DFT results

compound; space group; theory; result
HfGe; Pnma; r2SCAN; volume 18.1 Å³ per atom
Al₃MnHf₃Ge₂; P6̄2m; r2SCAN; "electrons per atom (filled shells, Ge 4s) 1.2; band centre from the Fermi level (filled shells, Ge 4s) -10.07 eV; electrons per atom (filled shells, Ge 4p) 3.1; band centre from the Fermi level (filled shells, Ge 4p) -4.11 eV"
Ga₄CuRh₅; P4/mmm; r2SCAN; volume 13.3 Å³ per atom
CrCu₂Cs₂S₄; P4₂/mcm; r2SCAN shifted to the HSE06 gap; "refractive index at long wavelengths 2.42; electronic permittivity 5.88; refractive index at 589 nm 2.41; birefringence at long wavelengths 0.331; birefringence at 589 nm 0.092; onset of direct absorption at 1 per μm 1.82 eV"